Computed values

At the r²SCAN+rVV10 level, a ferroelectric o-phase (Pca21) Hf0.5Zr0.5O2 (001) layer between two grounded Ti-terminated TiN (111) contacts (8 cation planes thick, ordered alloy, rock-salt TiN strained to fit the film, abrupt single-domain model, polarization counted from cubic fluorite, with Nb in place of all the outermost cations and 1/2 O added for each outermost cation at its top interface) (remark: not checked against measurements; such voltages were far off in lab checks, mostly with the wrong sign) shows a built-in voltage (top electron barrier minus bottom, at zero displacement field) of 0.91 V. At the LDA on r²SCAN+rVV10 geometries level, a shorted capacitor of polar (Pca21) HfO2 (001) between Ti-ended TiN(111) electrodes (8 cation planes thick, rock-salt TiN strained to fit the film, abrupt single-domain model, polarization counted from cubic fluorite, with 1/2 O added and 1/2 H added for each outermost cation at its top interface) (remark: not checked against measurements; such voltages were far off in lab checks, mostly with the wrong sign) shows a built-in voltage (top electron barrier minus bottom, at zero displacement field) of -0.02 V. According to LDA on r²SCAN+rVV10 geometries, (001)-oriented polar orthorhombic ZrO2 (space group Pca2_1) between short-circuited (110)-oriented molybdenum electrodes (8 cation planes thick, bcc Mo strained to fit the film, abrupt single-domain model, polarization counted from cubic fluorite, with 1/2 O added for each outermost cation at its top interface) (remark: not checked against measurements; such voltages were far off in lab checks, mostly with the wrong sign) has a built-in voltage (top electron barrier minus bottom, at zero displacement field) of -0.10 V. According to LDA on r²SCAN+rVV10 geometries, a shorted capacitor of polar (Pca21) Hf0.5Zr0.5O2 (001) between RuAl(110) electrodes (8 cation planes thick, ordered alloy, CsCl-type RuAl strained to fit the film, abrupt single-domain model, polarization counted from cubic fluorite, with 1/2 N added for each outermost cation at its top interface) (remark: not checked against measurements; such voltages were far off in lab checks, mostly with the wrong sign) has a built-in voltage (top electron barrier minus bottom, at zero displacement field) of -0.05 V.